First-principles data

formula & case & functional & remark & activation energy E_a measured from the adsorbed state [eV] & E_TS relative to the separated reactants [eV] & overall ΔE‡ including the desorption step (greatest rise from any state to any that follows it) [eV] \\
\hline
OH-terminated α-cristobalite SiO2(101) with 4.9 OH nm⁻² as single silanols & reaction Si-O-H* + SiH3(NiPr2) → Si-O-SiH3* + HNiPr2 (next cycle's ligand exchange; following O-H* + SiCl4 → O-SiCl3* + HCl and then O-SiCl3* + H2O → O-SiCl2(OH)* + HCl and then O-SiCl2(OH)* + H2O → O-SiCl(OH)2* + HCl and then O-SiCl(OH)2* + H2O → O-Si(OH)3* + HCl; the grafted Si is bonded to one O of the surface), 1.63 nm² supercell & RPBE//r2SCAN+rVV10 & r2SCAN+rVV10 missed its lab check on barriers; a higher saddle may lie on the way; a lower path may exist; the saddle covers only part of the step & 0.21 & 0.54 & 0.54 \\